1. orthorhombic zirconium digermanide [Cmcm], (0 0 1) surface plane, film thickness 9.4 Å: MS2 (remark: doubtful: it includes the strain energy of another functional's geometry) γ_surf 1.44 J/m^2
2. rhombohedral Cu₂Al₃ [R-3m], (10-11) surface plane, film thickness 7.3 Å: SevenNet-0 (machine-learned potential) γ_surf 0.98 J/m^2
3. ZrSe2 [P21/c], (100) surface, 12.8 Å film: DFT (LDA) (remark: doubtful: it includes the strain energy of another functional's geometry) γ_surf 0.61 J/m^2
4. θ-aluminum(III) oxide, (0 0 1) surface plane, film thickness 10.9 Å: MACE-MPA-0+D3(BJ) (machine-learned potential) γ_surf 1.74 J/m^2 [experiment: Al2O3 (phase not stated): mean surface energy = 0.905 J/m² (polycrystal)]
5. orthorhombic PdNiGeSi [Pmn2₁], (0 1 0) surface plane, film thickness 5.5 Å: DFT (LDA) γ_surf 1.69 J/m^2
6. MgGeO3 [C2/m], (001) surface, 17.2 Å film: DFT (PBE) γ_surf 1.21 J/m^2
7. wilkmanite (trinickel tetraselenide) [C2/m], (0 0 1) surface plane, film thickness 5.3 Å: BLYP (remark: doubtful: it includes the strain energy of another functional's geometry) γ_surf 0.50 J/m^2
8. orthorhombic ordered Hf₀.₅Zr₀.₅O₂ [Pmmn], (0 1 0) surface plane, film thickness 7.1 Å: CHGNet 0.3.0 (machine-learned potential) γ_surf 0.73 J/m^2
9. TiIrO4 [P21/c], (010) surface, 4.6 Å film: SevenNet-l3i5 (machine-learned potential) γ_surf 1.14 J/m^2
10. tetragonal hafnium(IV) oxide, (1 0 0) surface plane, film thickness 3.6 Å: DFT (LDA) (remark: doubtful: it includes the strain energy of another functional's geometry) γ_surf 1.28 J/m^2
11. trigonal tellurium [P3₂21], (0001) surface plane, film thickness 15.9 Å: DFT (PBEsol) γ_surf 0.48 J/m^2
12. CuBiOTe [P4/nmm], (100) surface, 8.0 Å film: PBE+D3 γ_surf 0.59 J/m^2
13. monoclinic zirconium(IV) oxide [P2₁/c], (0 0 1) surface plane, film thickness 10.6 Å: DFT (PBE) γ_surf 1.20 J/m^2 [experiment: ZrO2 (monoclinic, P21/c): mean surface energy = 2.9 J/m² (surface enthalpy, hydrated surface, averaged over facets, calorimetry on nanoparticles)]
14. trigonal GaAlInP₃ [P3m1], (11-20) surface plane, film thickness 4.0 Å: SevenNet-l3i5 (machine-learned potential) γ_surf 0.56 J/m^2
15. rutile-type silicon(IV) oxide, (1 0 0) surface plane, film thickness 6.3 Å: DFT (PBE) (remark: doubtful: it includes the strain energy of another functional's geometry) γ_surf 1.09 J/m^2 [experiment: SiO2 (phase not stated): mean surface energy = 0.287 J/m² (surface free energy in vacuo)]
16. rock-salt silver monochloride [Fm-3m], (1 1 0) surface plane, film thickness 9.6 Å: r2SCAN+rVV10 (remark: doubtful: it includes the strain energy of another functional's geometry) γ_surf 0.56 J/m^2
17. monoclinic In₂AlP₃ [Cc], (0 1 0) surface plane, film thickness 10.5 Å: PBEsol+D3(BJ) (remark: doubtful: it includes the strain energy of another functional's geometry) γ_surf 0.94 J/m^2
18. PdTe2 [P-3m1], (10-10) surface, 14.1 Å film: CHGNet 0.3.0 (machine-learned potential) γ_surf 0.16 J/m^2
19. cubic aluminium nitride [F-43m], (1 1 0) surface plane, film thickness 6.2 Å: DFT (PBEsol) γ_surf 2.40 J/m^2
20. LiCoAs [P4/nmm], (100) surface, 3.8 Å film: DFT (PBE) γ_surf 1.07 J/m^2
21. orthorhombic WTiO₄ [Pmma], (1 0 0) surface plane, film thickness 5.9 Å: PET-MAD-S 1.6 (machine-learned potential) γ_surf 1.25 J/m^2
22. tetragonal Ca₄AsSbO [I4mm], (1 0 0) surface plane, film thickness 4.6 Å: DFT (PBEsol) γ_surf 0.73 J/m^2
23. sinoite (disilicon dinitride oxide), (0 1 0) surface plane, film thickness 8.3 Å: DFT (PBE) γ_surf 1.99 J/m^2
24. D022 VNi₃ [I4/mmm], (1 0 0) surface plane, film thickness 5.2 Å: MEAM (force field) γ_surf 2.11 J/m^2